DFT results

We ran LAK ΔSCF on r2SCAN geometries on a Zn atom (neighbours O at 1.84, 1.88 and 1.89 Å; nearest metal Zn at 2.94 Å; 2.34 Å from the defect) at an O vacancy (charge +2; the missing O was bonded to 1 In and 3 Zn; nearest metals Zn at 2.2 Å, In at 2.3 Å, Zn at 2.3 Å, Zn at 2.9 Å and Zn at 3.7 Å) in amorphous In-Ga-Zn-O (In:Ga:Zn = 5:1:6) (remark: not checked against measurements; a learned potential made the glass; includes a lasting rearrangement of the glass; without the cell's charged background, about 0.2 eV higher per unit of positive charge) and found that its Zn 2p core-level binding energy shift relative to the Zn average in the defect-free film is 0.94 eV.